{"compound": "homogeneous gas-phase protolytic reaction between Ga(NH2)F2 and NH3 producing Ga(NH2)2F and HF", "method": "collision-limit rate theory on ωB97M-V//ωB97X-D3(BJ)", "remark": "this method missed its lab check on rates; no saddle was found, and the real rate may be far lower; the pair may be trapped as a complex", "upper bound on log₁₀(k∞/k_coll) at 100 °C": -5.6, "upper bound on log₁₀(k∞/k_coll) at 200 °C": -4.3, "upper bound on log₁₀(k∞/k_coll) at 300 °C": -3.4, "upper bound on log₁₀(k∞/k_coll) at 400 °C": -2.8}
{"compound": "wurtzite Al0.75Sc0.25N co-doped with 4.17% C and 4.17% O on the anion sublattice", "system": "zero pressure, single Al36Sc12C2N44O2 SQS realization, lowest switching path found with all atoms free to move independently, 48 f.u.", "method": "GGA-PBEsol", "remark": "not checked against measurements", "ferroelectric switching energy barrier [meV per formula unit]": 60.5}
{"compound": "polar orthorhombic (Pca21) ZrO2 with Sc on 12.5% of the cation sites and compensating vacancies on 3.12% of the O sites", "system": "(111) film at 0% biaxial strain, one quasi-random Zr28Sc4O62 cell", "method": "r2SCAN+rVV10", "remark": "the polar phase is strongly distorted", "average transverse effective charge Z*T of Sc [e]": 3.96, "average transverse effective charge Z*T of Zr [e]": 5.32, "average transverse effective charge Z*T of O [e]": -2.66}
{"compound": "o-HfO2", "space_group": "Pca21, orthorhombic", "system": "Zr_Hf–V_O center, charge -1, spin 1/2, on the O site with 4 Hf at a mean 2.18 Å, about C1 symmetry, nucleus: Hf with 6 O at 2.04 to 2.22 Å, 3.36 Å from the atom with the most spin", "method": "PBEsol on HSE06 geometries", "remark": "the electron may be partly the host's own", "site spin magnetisation (Voronoi-cell integration) [electrons]": 0.094}
{"compound": "IrCl(CO)3 adsorbed on an IrSi(011) slab (axes b < a < c), Si-terminated and precovered with 7.6 I per nm²", "system": "supercell area of 1.57 nm²", "method": "rev-vdW-DF2", "remark": "this method missed its lab check on clean surfaces; an adsorbed state may be short-lived; it may split as it lands; it binds differently on the clean surface", "ΔΔE_ads vs. clean surface (positive = weaker binding) [eV]": 2.38}
{"compound": "amorphous In2O3", "system": "O atom (bonded to 4 In; 3.75 Å from the defect) at interstitial H (charge -1; as H on metal; nearest metals In at 2.1 Å, In at 2.2 Å, In at 2.4 Å, In at 2.5 Å and In at 3.2 Å)", "method": "r²SCAN", "remark": "such values missed their lab check; a learned potential made the glass; usually not the lowest form at this charge; includes a lasting rearrangement of the glass", "electric quadrupole coupling constant C_Q of the O-17 nucleus [MHz]": -1.56, "ηQ": 0.66}
{"compound": "amorphous Al2O3 with an amorphous ZrO2 overlayer", "system": "Al atom (bonded to 5 O at 1.76 to 2.22 Å; 2.4 Å from the defect's centre; 4.2 Å into the amorphous Al2O3 from the interface) at an O vacancy (charge +2; 3.0 Å into the amorphous Al2O3 from the interface) in a stack", "method": "HSE", "remark": "one small model of the interface; includes a wider rearrangement of the stack", "IAO partial charge on Al in the ground state [e]": 1.34}
{"compound": "Sn interstitial in a-Zr2Al2O7", "system": "charge 0 e, most stable site in each amorphous cell, cell-averaged", "method": "r²SCAN", "remark": "a learned potential made the glass; charge or spin leaves the guest in some cells", "Bader effective charge of Sn, positive for electron loss [e]": 0.91, "M_tot [Bohr magnetons]": 0.0}